{"formula": "C18H12MnNO7", "sg": "P-1", "xc": "r2SCAN+rVV10", "total magnetic moment per atom [Bohr magnetons per atom]": 0.00}
{"formula": "Hf3VMn8", "sg": "P3m1", "xc": "r2SCAN meta-GGA", "total magnetic moment per atom [Bohr magnetons per atom]": 0.00}
{"formula": "FeAuSn2", "sg": "P-3m1", "xc": "r2SCAN meta-GGA", "total magnetic moment per atom [Bohr magnetons per atom]": 0.00}
{"formula": "La2Nb2O5S2", "sg": "I4/mmm", "xc": "r2SCAN meta-GGA", "total magnetic moment per atom [Bohr magnetons per atom]": 0.00}
{"formula": "Ba2GeN", "sg": "Pnma", "xc": "r2SCAN+rVV10", "total magnetic moment per atom [Bohr magnetons per atom]": 0.10}
{"formula": "Ba8La", "sg": "I4/mmm", "xc": "r2SCAN meta-GGA", "total magnetic moment per atom [Bohr magnetons per atom]": 0.13}
{"formula": "W2Co3Si", "sg": "P63/mmc", "xc": "r2SCAN meta-GGA", "total magnetic moment per atom [Bohr magnetons per atom]": 0.13}
{"formula": "Rb2KEuI6", "sg": "C2/m", "xc": "r2SCAN+rVV10", "total magnetic moment per atom [Bohr magnetons per atom]": 0.60}
{"formula": "Li4NiFeO6", "sg": "C2", "xc": "r2SCAN+U", "total magnetic moment per atom [Bohr magnetons per atom]": 0.00}
{"formula": "FeSeO4", "sg": "Pmn21", "xc": "r2SCAN+U", "total magnetic moment per atom [Bohr magnetons per atom]": 0.00}
{"formula": "Ag3Mg2RuO6", "sg": "C2/m", "xc": "r2SCAN meta-GGA", "total magnetic moment per atom [Bohr magnetons per atom]": 0.00}
{"formula": "Ba2NiTcO6", "sg": "R-3m", "xc": "r2SCAN+U", "total magnetic moment per atom [Bohr magnetons per atom]": 0.30}
{"formula": "CoTiV4O12", "sg": "C2", "xc": "r2SCAN+U", "total magnetic moment per atom [Bohr magnetons per atom]": 0.06}
{"formula": "Li3TiV4O8", "sg": "C2/m", "xc": "r2SCAN+U", "total magnetic moment per atom [Bohr magnetons per atom]": 0.00}
{"formula": "Zr3VRu4", "sg": "P4/mmm", "xc": "r2SCAN meta-GGA", "total magnetic moment per atom [Bohr magnetons per atom]": 0.00}
{"formula": "SrCuVTe3", "sg": "P21/m", "xc": "r2SCAN+rVV10", "total magnetic moment per atom [Bohr magnetons per atom]": 0.34}
{"formula": "K6RhF12", "sg": "P-1", "xc": "r2SCAN meta-GGA", "total magnetic moment per atom [Bohr magnetons per atom]": 0.16}
{"formula": "Ca2Rh3Au", "sg": "R-3m", "xc": "r2SCAN meta-GGA", "total magnetic moment per atom [Bohr magnetons per atom]": 0.00}
{"formula": "NiCu", "sg": "Fd-3m", "xc": "r2SCAN meta-GGA", "total magnetic moment per atom [Bohr magnetons per atom]": 0.21}
{"formula": "Y2PtSn2", "sg": "C2/m", "xc": "r2SCAN meta-GGA", "total magnetic moment per atom [Bohr magnetons per atom]": 0.06}
{"formula": "V3FeAs4", "sg": "Pm", "xc": "r2SCAN meta-GGA", "total magnetic moment per atom [Bohr magnetons per atom]": 0.00}
{"formula": "LaY2Pd", "sg": "Cmcm", "xc": "r2SCAN meta-GGA", "total magnetic moment per atom [Bohr magnetons per atom]": 0.30}
{"formula": "Nb14FePt", "sg": "P4/mmm", "xc": "r2SCAN meta-GGA", "total magnetic moment per atom [Bohr magnetons per atom]": 0.06}
{"formula": "Na3CoCl6", "sg": "P-1", "xc": "r2SCAN+U", "total magnetic moment per atom [Bohr magnetons per atom]": 0.00}
{"formula": "SrCo2P2N", "sg": "I4/mmm", "xc": "r2SCAN meta-GGA", "total magnetic moment per atom [Bohr magnetons per atom]": 0.09}
{"formula": "Rb3CaV2F9", "sg": "P-3m1", "xc": "r2SCAN+U", "total magnetic moment per atom [Bohr magnetons per atom]": 0.00}
{"formula": "HfCr2", "sg": "Cmcm", "xc": "r2SCAN meta-GGA", "total magnetic moment per atom [Bohr magnetons per atom]": 0.02}
{"formula": "CrPuO3", "sg": "Pnma", "xc": "r2SCAN+U", "total magnetic moment per atom [Bohr magnetons per atom]": 0.00}
{"formula": "RbAgMn2Br6", "sg": "C2/c", "xc": "r2SCAN+U+rVV10", "total magnetic moment per atom [Bohr magnetons per atom]": 0.00}
{"formula": "Y2Ni3PtSi4", "sg": "P-4m2", "xc": "r2SCAN meta-GGA", "total magnetic moment per atom [Bohr magnetons per atom]": 0.06}
{"formula": "BiCrO4", "sg": "P21/c", "xc": "r2SCAN+U+rVV10", "total magnetic moment per atom [Bohr magnetons per atom]": 0.17}
{"formula": "ScZrSe2", "sg": "Imm2", "xc": "r2SCAN meta-GGA", "total magnetic moment per atom [Bohr magnetons per atom]": 0.18}